| Formula | System | Theory | Remark | Binding energy against the free atom (positive if bound) [eV] |
|---|---|---|---|---|
| a single Mn adatom on Ti(0001) | unreacted with the surface | r2SCAN+rVV10 | this method missed its lab check; the slab's magnetism may be an artefact | 3.08 |
| a single Pd adatom on Al(111) | unreacted with the surface | PBEsol | the same calculation in r2SCAN+rVV10 missed its lab check | 4.67 |
| single platinum adatom on a bare InP(110) surface | allowing chemical reaction with the surface | HSE06+D3(BJ)//r2SCAN+rVV10 | the same calculation in r2SCAN+rVV10 missed its lab check; an atom lies within the surface; it reacts with the surface, and a lower structure may well be missing | 5.21 |
| single Pt adatom on a MoTe$_2$ monolayer | adsorption only, no surface reaction | HSE06+D3(BJ)//r2SCAN+rVV10 | the same calculation in r2SCAN+rVV10 missed its lab check | 3.62 |
| single rhenium adatom on a bare TaC(100) surface | adsorption only, no surface reaction | PBEsol | the same calculation in r2SCAN+rVV10 missed its lab check | 5.07 |
| Mn adatom on Cu(100) | adsorption only, no surface reaction | RPBE | the same calculation in r2SCAN+rVV10 missed its lab check | 2.15 |
| Nb/1T-SnS$_2$ monolayer (single adatom) | allowing chemical reaction with the surface | r2SCAN+rVV10 | this method missed its lab check; it reacts with the surface, and a lower structure may well be missing | 5.77 |
| single Sn adatom on clean Ge(100)-p(2×2) with buckled dimers | adsorption only, no surface reaction | rev-vdW-DF2 | the same calculation in r2SCAN+rVV10 missed its lab check; the program warned about an electronic state | 3.10 |
| isolated Mg adatom on clean m-HfO$_2$($\bar{1}$11) | adsorption only, no surface reaction | PBEsol | the same calculation in r2SCAN+rVV10 missed its lab check; rests on an intact structure that is metastable against reacting with the surface | 0.85 |
| one Sn atom adsorbed on O-covered TiN(111) (1 ML O at the positions of the next N plane) | adsorption only, no surface reaction | PBEsol | the same calculation in r2SCAN+rVV10 missed its lab check; the program warned about an electronic state; an idealized termination | 3.19 |
| Nb/β-Si$_3$N$_4$(0001) (single adatom, clean surface) | adsorption only, no surface reaction | HSE06+D3(BJ)//r2SCAN+rVV10 | the same calculation in r2SCAN+rVV10 missed its lab check; rests on an intact structure that is metastable against reacting with the surface; the surface is metastable, as it has a lower form | 6.94 |
| single-atom Ir on CH$_3$-saturated Si(111) (one CH$_3$ per top-layer Si) | adsorption only, no surface reaction | HSE06+D3(BJ)//r2SCAN+rVV10 | the same calculation in r2SCAN+rVV10 missed its lab check; may include a change of the surface itself; an atom lies within the surface | 5.41 |